Calculated properties

r2SCAN ΔSCF on r2SCAN+rVV10 geometries run on bare Ir(111), surface Ir atom (bonded to 9 Ir, and to C of the adsorbate; 0.1 Å above the adsorbate-free surface's top heavy atom) beside the adsorbed product of the step NMe2* → MeN=CH2* + H* (earlier: NMe2 is adsorbed alone), coverage 0.98 per nm² (remark: its lab check passed, but had no case like this; the product may have lower forms) finished: E_B(Ir 4f7/2) (E_F = 0, calibrated to one experimental line) = 60.51 eV, iridium 4f7/2 core-electron binding energy shift (ΔCEBE) from the same level in the substrate = -0.30 eV, initial-state contribution to the substrate-referenced iridium 4f7/2 binding-energy shift = -0.44 eV, core-hole screening contribution to the Ir 4f7/2 BE shift relative to the substrate signal = 0.14 eV